## aluminium antimonide (F-43m), Si on Sb's site at the Al core of the 30° Shockley partial, Burgers vector 1/6⟨112⟩, line along ⟨110⟩, glide plane (111), core structure: glide set, with its core atoms paired along the line, one defect per 17.5 Å of line
r2SCAN results
nearest-neighbor distance of Si in bulk, q = -1: 2.46 angstrom
Lowdin charge of Si, bulk defect in charge state -1: -0.36 e

## aluminium arsenide (F-43m), Si on As's site at the Al core of the 30° Shockley partial, Burgers vector 1/6⟨112⟩, line along ⟨110⟩, glide plane (111), core structure: glide set, with its core atoms paired along the line, one defect per 16.1 Å of line
r2SCAN results
nearest-neighbor distance of Si in bulk, q = -1: 2.40 angstrom
Lowdin charge of Si, bulk defect in charge state -1: -0.43 e